Q: What does r2SCAN give for Ni2YB2C(100) (space group I4/mmm, No. 139) (7.0 Å film)?
A: The N(E) within ~0.2 eV of E_F is 0.451 states/eV per atom.

Q: What does PBE give for Mn2NiZn (space group P4/mmm) (remark: without LO-TO splitting)?
A: The top zone-centre optical mode is 235 1/cm.

Q: What does PBE+D3(BJ) give for a substitutional O impurity at the C site in SiC (space group C2/m, No. 12) (1 in 14)?
A: The a-axis length is 3.780 angstrom, the b-axis lattice constant is 9.647 angstrom, the lattice constant c is 3.119 angstrom, the mean shortest interatomic distance from the doping site is 1.492 angstrom and the change in average atomic volume is -0.850 %.

Task: estimate the PBE result for Al3PAs2(100) (space group I-4m2, No. 119) (4.0 Å film).
Answer: E_vac − E_CBM 3.69 eV